{"compound": "NV⁻ in strained 3C-SiC (ε = (+2, +2, +2)%, [¹³C] = 2.7%, [²⁹Si] = 7%)", "method": "r²SCAN hyperfine tensors in a cluster-correlation expansion", "Ramsey time T2* [µs]": 0.293, "Hahn-echo time T2 [ms]": 1.02}